DFT results

## otherwise H-terminated Si(001)-(2×1), reaction SiH2Cl2(g) → SiHCl2* + H* (dissociative adsorption) at the two atoms of one dimer (bare Ge and bare Ge), surface supercell of 2.36 nm²
transition-state theory on HSE06-D3(BJ)//r²SCAN+rVV10 results
remark: r2SCAN+rVV10 missed its lab check on barriers
log10 of the surface reaction rate constant in s⁻¹, starting from the adsorbed state, at 800 °C: 9.8
log10 of the surface reaction rate constant in s⁻¹, starting from the adsorbed state, at 1000 °C: 10.1